Calculated properties

| Crystal | System | Functional | Remark | EB(F 1s) (adsorbate-free surface E_vac = 0, calibrated to one experimental line) [eV] |
|---|---|---|---|---|
| amorphous HfO2 with 6.7 F per nm² | F atom (bonded to Si) of intact adsorbed SiF4, coverage 0.84 per nm² | HSE06 ΔSCF on r2SCAN+rVV10 geometries | its lab check passed, but had no case like this; one small patch, and a learned potential made the glass; the surface is metastable, as it has a lower form; a bond of the surface opens | 692.04 |